{"formula": "TiMoSi4 (1 0 0)", "sg": "C2/m", "case": "13.5 Å film", "xc": "r²SCAN", "average nearest-neighbour interatomic distance [angstrom]": 2.498, "z_max − z_min of the slab's atomic positions [angstrom]": 12.16, "smallest interatomic separation [angstrom]": 2.362}
{"formula": "SrIrZn2 (10-10)", "sg": "P6_3/mmc", "case": "7.4 Å film", "xc": "r²SCAN", "average nearest-neighbour interatomic distance [angstrom]": 2.675, "z_max − z_min of the slab's atomic positions [angstrom]": 6.008, "smallest interatomic separation [angstrom]": 2.505}
{"formula": "IrCuAl2", "sg": "Cmme", "case": "(110) surface, 4.3 Å film", "xc": "r²SCAN", "average nearest-neighbour interatomic distance [angstrom]": 2.490, "z_max − z_min of the slab's atomic positions [angstrom]": 2.338, "smallest interatomic separation [angstrom]": 2.466}
{"formula": "La6PSb5", "sg": "C2/m", "case": "(010) surface, 20.3 Å film", "xc": "r²SCAN", "average nearest-neighbour interatomic distance [angstrom]": 3.148, "z_max − z_min of the slab's atomic positions [angstrom]": 18.47, "smallest interatomic separation [angstrom]": 2.930}